Simulation summary

When the neutral B_i defect in trigonal WMoCu2Al8 [P312] (36-atom cell, chemical potentials of the pure elements) is calculated with LDA (remark: doubtful: it includes the strain energy of another functional's geometry), the formation energy is 0.20 eV.
We ran PBEsol+SOC on tetragonal Pr2NBi (100) [P4/nmm] (film thickness 4.6 Å) and found that its density of states within about 0.2 eV of the Fermi level is 3.478 states/eV per atom, its largest spin moment on one atom is 1.883 μB and its largest orbital moment on one atom, in size is 1.563 μB.
We ran PBEsol+DMFT on the neutral Vac_P defect in cubic Cr6AlP [Pm-3] (32 atoms/cell) and found that its largest lasting moment of a d shell in the paramagnet is 0.176 μB and its largest instantaneous moment of a d shell is 1.972 μB.
When the Ir_Se defect (site 3 of 3) in monoclinic ZrSe3 (zirconium triselenide) [P21/m] (sublattice concentration 1/24) is calculated with GGA-PBEsol, the density of states within about 0.4 eV of the Fermi level is 0.327 states/eV per atom.
We ran r2SCAN+rVV10 on rhombohedral IrCo2Al4 (0001) [R-3m] (film thickness 6.5 Å) and found that its surface energy is 2.14 J/m2.
When Be substituting for Pd in PdSe2 [Pa-3] (1 in 16) is calculated with r2SCAN+SOC (remark: doubtful: it includes the strain energy of another functional's geometry), the substitution energy is 0.27 eV.
We ran r²SCAN on the neutral Vac_Ga defect (next to 4 As) in orthorhombic InGa3PAs3 [Pmm2] (32-atom cell, chemical potentials of the pure elements) and found that its formation energy is 3.85 eV.
We ran GGA-PBEsol on a neutral Al vacancy (site 1 of 3) in In2Ga3Al3Sb8 [P1] (32-atom cell, from the pure elements) (remark: doubtful) and found that its formation energy is 1.85 eV.